Computed values

We ran r2SCAN+U on monoclinic Cr(BF4)F (C2/c, No. 15) and found that its bulk modulus B is 13 GPa.
We ran r²SCAN on orthorhombic Ca4MnN4 (Pnma, No. 62) and found that its bulk modulus B is 71 GPa.